First-principles data

* gadolinium-doped wurtzite AlN (16.7% of cation sites), stress-free, single Al40Gd8N48 special quasirandom structure, collective polarization reversal through the hexagonal-BN-like intermediate: DFT-LDA (remark: not checked against measurements) polarisation switching barrier 219.3 meV per formula unit, ΔE between final and initial polarization states, E_final − E_initial, with dopants kept on their original sites 6.7 meV per formula unit
* SiO2(101) (α-cristobalite, 4.9 single silanols/nm²), reaction O-H* + SiH2I2 → O-SiHI2* + H2 (first ligand exchange), 1.63 nm² supercell: HSE06-D3(BJ)//r²SCAN+rVV10 lowest unoccupied energy level of the product slab with respect to vacuum, without any gaseous by-product -1.95 eV